Zr₆RuGa₂ [No. 189] by DFT-r2SCAN -> average volume per atom 20.3 Å³/atom
La12InGe5 [Immm] by DFT-r2SCAN -> average volume per atom 31.4 Å³/atom
TbSb₂O₄Cl [No. 123] by DFT-r2SCAN -> average volume per atom 15.7 Å³/atom
CrFeAl [No. 107] by DFT-r2SCAN -> average volume per atom 12.6 Å³/atom